Task: estimate the HSE06 result for the (101) facet of YRhPO (space group P4/nmm, no. 129) (film 10.5 angstroms in thickness).
Answer: N(E) within ~0.2 eV of E$_{F}$ 0.070 states/eV per atom

Q: What does rev-vdW-DF2 give for the (111) facet of Sc$_{3}$Sn (space group Pm-3m, no. 221) (film 7.7 angstroms in thickness)?
A: The N(E) within ~0.2 eV of E$_{F}$ is 1.741 states/eV per atom.

Q: What does HSE06 give for Y$_{3}$C$_{2}$ (space group R-3m, no. 166)?
A: The N(E) within ~0.2 eV of E$_{F}$ is 0.208 states/eV per atom.

Q: What does r²SCAN give for TaWSi (space group Ima2, no. 46)?
A: The N(E) within ~0.2 eV of E$_{F}$ is 0.645 states/eV per atom.

Task: estimate the HSE06 result for the (11-20) facet of Pd$_{2}$NiAu (space group R-3m, no. 166) (film 6.9 angstroms in thickness) (remark: doubtful: the cells may be in different spin or electronic states, so their differences needn't come from the stated change).
Answer: N(E) within ~0.2 eV of E$_{F}$ 0.225 states/eV per atom, degree of spin polarisation around E$_{F}$ 4.69 % and highest spin magnetic moment among all atomic sites 1.459 Bohr magnetons

Task: estimate the r2SCAN+SOC result for the (010) facet of VMo (space group Pmmn, no. 59) (film 13.0 angstroms in thickness).
Answer: N(E) within ~0.2 eV of E$_{F}$ 0.934 states/eV per atom

Q: What does SOGGA give for Ru$_{3}$Ir$_{2}$Ni (space group P3m1, no. 156)?
A: The N(E) within ~0.2 eV of E$_{F}$ is 1.077 states/eV per atom.

Q: What does PBEsol give for the (101) surface of Sr2Cu (space group I4/mcm) (7.7 Å film)?
A: The N(E) within ~0.2 eV of E$_{F}$ is 0.705 states/eV per atom.